First-principles data

* (101) surface of α-cristobalite SiO₂ with 4.9 Q³ silanols/nm², band of the bend of CH bonded to two C and Ru (mixed with the C-C stretch of CH bonded to two C and Ru; the 4th highest in wavenumber of 5 such; 2 modes per cell) at the reacting site after the step O-H* + Ru(EtCp)(dmpd) → O-Ru(EtCp)* + Hdmpd (dmpd = 2,4-dimethylpentadienyl), 1.6 nm² cell: PBEsol (remark: such values missed their lab check in r2SCAN+rVV10; the product may have lower forms) harmonic vibrational frequency (intensity-weighted average) 995 1/cm